Simulation summary

B4NPAs2 (P-4m2, no. 115) / r2SCAN / theoretical smallest direct gap 0.663 eV